Sn4GaBa (P3m1) by SevenNet-0 (machine-learned potential) => highest Γ-point phonon frequency of the simulation cell 102.4 cm⁻¹, mixing energy relative to BaSn5 and BaGa5 in the P6/mmm structure 11.10 meV per atom
GeBrI (P3m1), freestanding sheet, 2 layers by r²SCAN => calculated VBM–CBM gap 2.22 eV
NiCoTi2Si2 (Pmn21) by GGA-PBE => a-axis length 3.669 Å, unit-cell parameter b 6.151 Å, c 6.974 Å, D_calc 5.687 g/cm^3, average nearest-neighbor distance 2.391 Å, min. internuclear distance 2.289 Å
GaInAs2 (11-20) (P3m1), 8.4 Å film by GGA-PBE => surface formation energy 0.37 J/m²
Heusler TiRu2Al (Fm-3m), (110) surface, 8.5 Å film by DFT-LDA => vacuum work function 4.89 eV
carborundum (100) (C2/m), 14.9 Å film by GGA-PBEsol => electron affinity χ 3.80 eV [lab value: SiC (4H, P63mc): electron affinity = 3.2 eV]
TiSb2 (I4/mcm), (101) surface, 10.8 Å film by WC => electronic density of states near the Fermi level (within about 0.2 eV) 0.660 states/eV per atom
B1 zirconium(IV) carbide (001), 7.1 Å film by PET-MAD-S 1.6 (machine-learned potential) => surface formation energy 1.84 J/m² [lab value: ZrC (Fm-3m): mean surface energy = 0.9 J/m²]
Si9Ge3N16 (P1), neutral N vacancy defect (VN) (site 6 of 16), 28-atom cell by DFT-LDA (remark: doubtful) => net spin magnetization integrated over the cell 0.490 μB, maximum spin magnetic moment on a single atom 0.071 μB
ZnTe (I-4m2), neutral Zn vacancy, under +1.5% of biaxial strain in the (001) plane, 32-atom cell, Zn-rich by MACE-MPA-0 (machine-learned potential) => defect formation enthalpy ΔHf 1.67 eV
SnPtSSe3 (Pm), sheet, 4 layers by DFT-LDA (remark: doubtful) => electron affinity χ 4.84 eV
hcp copper (10-10), 13.1 Å film by r²SCAN => electronic density of states near the Fermi level (within about 0.2 eV) 0.334 states/eV per atom
Pb5SeTe4 (11-20) (R-3m), 4.5 Å film by GGA-PBEsol => electron affinity χ 3.62 eV
KFe2As2 (I4/mmm), (101) surface, 7.2 Å film by GGA-PBE => average nearest-neighbor distance 2.522 Å, film thickness (nucleus to nucleus) 6.266 Å, min. internuclear distance 2.291 Å
TiRu, (110) surface slab, about 9 Å thick, with Ir for the outermost Ru by DFT-LDA => electronic density of states near the Fermi level (within about 0.2 eV) 0.544 states/eV per atom
NiPdSi2 (P21/m), Au dopant on a Pd site (AuPd), 1 in 8 by GGA-PBEsol => electronic density of states near the Fermi level (within about 0.4 eV) 0.336 states/eV per atom